Simulation summary

formula & symmetry & functional & density of states within about 0.4 eV of the Fermi level [states/eV per atom] & shear modulus (Hill average) [GPa] & Young's modulus (Hill average) [GPa] & elastic constant C11 [GPa] & elastic constant C12 [GPa] & elastic constant C13 [GPa] \\
\hline
C6 Mo1 Ru1 Si4 & #156 & HSE06 & 0.148 & 134.4 & 338.2 & 430.7 & 150.1 & 111.3 \\